r2SCAN + Boltzmann transport with electron-phonon scattering run on hcp Hf (remark: this method missed its lab check on Hall coefficients for a constant mean free path) finished: normal Hall coefficient at 295 K (low field along a, negative for n-type conduction) = -2.24 ×10⁻¹⁰ m³/C, normal Hall coefficient at 295 K in a weak magnetic field parallel to c (negative for n-type conduction) = 0.186 ×10⁻¹⁰ m³/C, ordinary RH at 295 K (low-field limit, directional average, negative if electron-like) = -1.43 ×10⁻¹⁰ m³/C, μ_Hall (295 K, e-ph scattering only, from direction-averaged quantities) = 5.3 cm² V⁻¹ s⁻¹
r2SCAN + spin-orbit coupling + Boltzmann transport with a constant relaxation time run on Hf5Sn3 (space group P6_3/mcm, #193), r2SCAN-relaxed structure (remark: the same calculation in r2SCAN missed its lab check on Hall coefficients for a constant mean free path) finished: normal Hall coefficient at 295 K (low field along a, negative for n-type conduction) = -0.203 ×10⁻¹⁰ m³/C, normal Hall coefficient at 295 K in a weak magnetic field parallel to c (negative for n-type conduction) = 14.7 ×10⁻¹⁰ m³/C, ordinary RH at 295 K (low-field limit, directional average, negative if electron-like) = 4.78 ×10⁻¹⁰ m³/C
r2SCAN + Boltzmann transport with electron-phonon scattering run on ε-Au3In, cell edges ordered a < c < b (remark: this method missed its lab check on Hall coefficients for a constant mean free path; may not be converged) finished: normal Hall coefficient at 295 K (low field along a, negative for n-type conduction) = -0.307 ×10⁻¹⁰ m³/C, ordinary Hall coefficient R0 at 295 K in a weak field parallel to b (negative for electron-like carriers) = -0.263 ×10⁻¹⁰ m³/C, normal Hall coefficient at 295 K in a weak magnetic field parallel to c (negative for n-type conduction) = 0.070 ×10⁻¹⁰ m³/C, ordinary RH at 295 K (low-field limit, directional average, negative if electron-like) = -0.167 ×10⁻¹⁰ m³/C, μ_Hall (295 K, e-ph scattering only, from direction-averaged quantities) = 1.5 cm² V⁻¹ s⁻¹
RPBE + Boltzmann transport with electron-phonon scattering run on bcc Cs (remark: the same calculation in r2SCAN missed its lab check on Hall coefficients for a constant mean free path) finished: normal Hall coefficient at 295 K (low field, negative for n-type conduction) = -7.80 ×10⁻¹⁰ m³/C, Hall mobility limited by electron-phonon scattering at T = 295 K = 26 cm² V⁻¹ s⁻¹
LAK + Boltzmann transport with a constant relaxation time run on anti-Th3P4-type La4Sb3, r2SCAN-relaxed structure (remark: the same calculation in r2SCAN missed its lab check on Hall coefficients for a constant mean free path; without dispersion, so weakly bound layers or chains may lie too far apart; the mean Hall coefficient's sign depends on the scattering that is assumed) finished: normal Hall coefficient at 295 K (low field, negative for n-type conduction) = 0.506 ×10⁻¹⁰ m³/C
r2SCAN + spin-orbit coupling + Boltzmann transport with a constant mean free path run on CaRhIn (space group Pnma), r2SCAN structure, axes b < a < c (remark: the same calculation in r2SCAN missed its lab check; a component's sign depends on the scattering that is assumed) finished: normal Hall coefficient at 295 K (low field along a, negative for n-type conduction) = -1.36 ×10⁻¹⁰ m³/C, ordinary Hall coefficient R0 at 295 K in a weak field parallel to b (negative for electron-like carriers) = -6.40 ×10⁻¹⁰ m³/C, normal Hall coefficient at 295 K in a weak magnetic field parallel to c (negative for n-type conduction) = -1.36 ×10⁻¹⁰ m³/C, ordinary RH at 295 K (low-field limit, directional average, negative if electron-like) = -3.04 ×10⁻¹⁰ m³/C
HSE06 + Boltzmann transport with a constant relaxation time run on Ru4Sn6Y (space group I-42m, #121), r2SCAN-relaxed structure (remark: the same calculation in r2SCAN missed its lab check on Hall coefficients for a constant mean free path) finished: normal Hall coefficient at 295 K (low field along a, negative for n-type conduction) = 2.89 ×10⁻¹⁰ m³/C, normal Hall coefficient at 295 K in a weak magnetic field parallel to c (negative for n-type conduction) = 15.0 ×10⁻¹⁰ m³/C, ordinary RH at 295 K (low-field limit, directional average, negative if electron-like) = 6.92 ×10⁻¹⁰ m³/C
LAK + Boltzmann transport with a constant relaxation time run on Y2Zn17 (space group R-3m, #166), r2SCAN-relaxed structure (remark: the same calculation in r2SCAN missed its lab check on Hall coefficients for a constant mean free path; the mean Hall coefficient's sign depends on the scattering that is assumed; may not be converged) finished: normal Hall coefficient at 295 K (low field along a, negative for n-type conduction) = -1.12 ×10⁻¹⁰ m³/C, normal Hall coefficient at 295 K in a weak magnetic field parallel to c (negative for n-type conduction) = 0.296 ×10⁻¹⁰ m³/C, ordinary RH at 295 K (low-field limit, directional average, negative if electron-like) = -0.649 ×10⁻¹⁰ m³/C
LAK + Boltzmann transport with a constant mean free path run on Tl (space group Fm-3m, #225), r2SCAN-relaxed structure (remark: the same calculation in r2SCAN missed its lab check; the lattice has imaginary phonons at 295 K in one or more functionals) finished: normal Hall coefficient at 295 K (low field, negative for n-type conduction) = 0.804 ×10⁻¹⁰ m³/C
LAK + Boltzmann transport with a constant mean free path run on BaPtSi3 (space group I4mm), r2SCAN structure (remark: the same calculation in r2SCAN missed its lab check) finished: normal Hall coefficient at 295 K (low field along a, negative for n-type conduction) = 0.820 ×10⁻¹⁰ m³/C, normal Hall coefficient at 295 K in a weak magnetic field parallel to c (negative for n-type conduction) = 3.43 ×10⁻¹⁰ m³/C, ordinary RH at 295 K (low-field limit, directional average, negative if electron-like) = 1.69 ×10⁻¹⁰ m³/C
r2SCAN + Boltzmann transport with a constant mean free path run on CaZn2 (space group Imma, #74), r2SCAN-optimized geometry with lattice parameters a < b < c (remark: this method missed its lab check; the mean Hall coefficient's sign depends on the scattering that is assumed; the bands' parts of the mean Hall coefficient nearly cancel, so unequal scattering could change even its sign) finished: normal Hall coefficient at 295 K (low field along a, negative for n-type conduction) = -1.64 ×10⁻¹⁰ m³/C, ordinary Hall coefficient R0 at 295 K in a weak field parallel to b (negative for electron-like carriers) = -1.01 ×10⁻¹⁰ m³/C, normal Hall coefficient at 295 K in a weak magnetic field parallel to c (negative for n-type conduction) = 2.12 ×10⁻¹⁰ m³/C, ordinary RH at 295 K (low-field limit, directional average, negative if electron-like) = -0.178 ×10⁻¹⁰ m³/C
PBEsol + Boltzmann transport with a constant relaxation time run on B2Ir5Mg2Zn (space group P4/mbm, #127), r2SCAN-relaxed structure (remark: the same calculation in r2SCAN missed its lab check on Hall coefficients for a constant mean free path; a component's sign depends on the scattering that is assumed; so anisotropic that a polycrystal's value can lie far from the mean) finished: normal Hall coefficient at 295 K (low field along a, negative for n-type conduction) = 1.36 ×10⁻¹⁰ m³/C, normal Hall coefficient at 295 K in a weak magnetic field parallel to c (negative for n-type conduction) = 1.95 ×10⁻¹⁰ m³/C, ordinary RH at 295 K (low-field limit, directional average, negative if electron-like) = 1.56 ×10⁻¹⁰ m³/C
PBEsol + Boltzmann transport with a constant relaxation time run on Fe2P-type GePt2, r2SCAN-relaxed structure (remark: the same calculation in r2SCAN missed its lab check on Hall coefficients for a constant mean free path; the mean Hall coefficient's sign depends on the scattering that is assumed) finished: normal Hall coefficient at 295 K (low field along a, negative for n-type conduction) = 2.38 ×10⁻¹⁰ m³/C, normal Hall coefficient at 295 K in a weak magnetic field parallel to c (negative for n-type conduction) = -6.51 ×10⁻¹⁰ m³/C, ordinary RH at 295 K (low-field limit, directional average, negative if electron-like) = -0.584 ×10⁻¹⁰ m³/C
LAK + Boltzmann transport with a constant relaxation time run on Ba3Ge16Rh4 (space group I4/mmm, #139), r2SCAN-relaxed structure (remark: the same calculation in r2SCAN missed its lab check on Hall coefficients for a constant mean free path) finished: normal Hall coefficient at 295 K (low field along a, negative for n-type conduction) = 2.37 ×10⁻¹⁰ m³/C, normal Hall coefficient at 295 K in a weak magnetic field parallel to c (negative for n-type conduction) = 2.35 ×10⁻¹⁰ m³/C, ordinary RH at 295 K (low-field limit, directional average, negative if electron-like) = 2.36 ×10⁻¹⁰ m³/C
PBEsol + Boltzmann transport with a constant mean free path run on Ba3Li4Sn8 (space group C2/m, #12), r2SCAN-relaxed structure, b < c < a (remark: the same calculation in r2SCAN missed its lab check; a component's sign depends on the scattering that is assumed; so anisotropic that a polycrystal's value can lie far from the mean) finished: ordinary RH at 295 K (low-field limit, directional average, negative if electron-like) = -21.3 ×10⁻¹⁰ m³/C
HSE06 + Boltzmann transport with a constant mean free path run on Al2CaGe2 (space group P-3m1, #164), r2SCAN-relaxed structure (remark: the same calculation in r2SCAN missed its lab check; its Fermi surface is small, so slight doping could change this greatly; the mean Hall coefficient's sign depends on the scattering that is assumed; so anisotropic that a polycrystal's value can lie far from the mean) finished: normal Hall coefficient at 295 K (low field along a, negative for n-type conduction) = -64.4 ×10⁻¹⁰ m³/C, normal Hall coefficient at 295 K in a weak magnetic field parallel to c (negative for n-type conduction) = -90.9 ×10⁻¹⁰ m³/C, ordinary RH at 295 K (low-field limit, directional average, negative if electron-like) = -73.2 ×10⁻¹⁰ m³/C